compound & space group & method & formation energy [eV per atom] \\
\hline
ordered Pt$_2$Ge$_{0.2}$Si$_{0.8}$ & C2/m & HSE06 & -0.80 \\